Calculated properties

AM05 gives ordered Na0.5Li0.5Cl [Amm2] a calculated bandgap energy of 5.22 eV.

PBEsol gives KN3 [R-3m] a calculated bandgap energy of 4.34 eV.